formula  symmetry  functional  mean electron mass [m_e]
Pd$_{3}$P$_{2}$S$_{8}$ (palladium thiophosphate)  P$\bar{3}$m1  r2SCAN meta-GGA  1.13